DFT results

barium niobium oxide Ba₂Nb₂O₇ [C2/m], n-type carriers
functional: HSE06 + spin-orbit coupling
thermoelectric power at 600 K and a carrier density of 1e+18 cm⁻³: -609 uV/K
thermoelectric power at 600 K and a carrier density of 1e+19 cm⁻³: -413 uV/K
thermoelectric power at 600 K and a carrier density of 1e+20 cm⁻³: -237 uV/K
thermoelectric power at 600 K and a carrier density of 1e+21 cm⁻³: -104 uV/K

SnGe₄O₉ [C2], n-type carriers
functional: HSE06 + spin-orbit coupling
thermoelectric power at 600 K and a carrier density of 1e+18 cm⁻³: -738 uV/K
thermoelectric power at 600 K and a carrier density of 1e+19 cm⁻³: -540 uV/K
thermoelectric power at 600 K and a carrier density of 1e+20 cm⁻³: -345 uV/K
thermoelectric power at 600 K and a carrier density of 1e+21 cm⁻³: -163 uV/K

Ba₂HfSe₂S₂ [I4/mmm], n-type carriers
functional: HSE06 + spin-orbit coupling
thermoelectric power at 600 K and a carrier density of 1e+18 cm⁻³: -505 uV/K
thermoelectric power at 600 K and a carrier density of 1e+19 cm⁻³: -307 uV/K
thermoelectric power at 600 K and a carrier density of 1e+20 cm⁻³: -115 uV/K

Ga₂GeS [I4̄2d], n-type carriers
functional: HSE06 + spin-orbit coupling
thermoelectric power at 600 K and a carrier density of 1e+18 cm⁻³: -302 uV/K
thermoelectric power at 600 K and a carrier density of 1e+19 cm⁻³: -148 uV/K
thermoelectric power at 600 K and a carrier density of 1e+20 cm⁻³: -131 uV/K

calcium aluminum arsenide Ca₃AlAs₃ [Pnma], n-type carriers
functional: HSE06 + spin-orbit coupling
thermoelectric power at 600 K and a carrier density of 1e+18 cm⁻³: -499 uV/K
thermoelectric power at 600 K and a carrier density of 1e+19 cm⁻³: -303 uV/K
thermoelectric power at 600 K and a carrier density of 1e+20 cm⁻³: -127 uV/K

sodium gold selenide NaAuSe₂ [P2₁/c], p-type carriers
functional: r2SCAN + spin-orbit coupling
remark: The undoped crystal's own electrons and holes change the coefficient by 10 μV/K or more up to 10¹⁹ per cm³ at 900 K, and the second set's often at heavier doping and lower temperature too. Those values hang on the gap, and on giving electrons and holes the same relaxation time. r2SCAN usually makes a gap too narrow. HSE06 gives these bands a gap of 1.56 eV
thermoelectric power at 600 K and a carrier density of 1e+18 cm⁻³: 742 uV/K
thermoelectric power at 600 K and a carrier density of 1e+19 cm⁻³: 544 uV/K
thermoelectric power at 600 K and a carrier density of 1e+20 cm⁻³: 348 uV/K
thermoelectric power at 600 K and a carrier density of 1e+21 cm⁻³: 166 uV/K

Bi2ScAlO6 [P21/c], holes
functional: r2SCAN + spin-orbit coupling
thermoelectric power at 600 K and a carrier density of 1e+18 cm⁻³: 695 uV/K
thermoelectric power at 600 K and a carrier density of 1e+19 cm⁻³: 497 uV/K
thermoelectric power at 600 K and a carrier density of 1e+20 cm⁻³: 302 uV/K
thermoelectric power at 600 K and a carrier density of 1e+21 cm⁻³: 129 uV/K

Cd₂Zn₂Te₃Se [C2], n-type carriers
functional: r2SCAN + spin-orbit coupling
thermoelectric power at 600 K and a carrier density of 1e+18 cm⁻³: -299 uV/K
thermoelectric power at 600 K and a carrier density of 1e+19 cm⁻³: -129 uV/K